Al-terminated L12 Al3Sc(100) with one adsorbed F atom per cell, 134 Å² surface cell by DFT (r2SCAN) (remark: not checked against measurements) → fraction of reflected electrons with conserved in-plane wavevector 0.77, share of reflected electrons that change band 0.17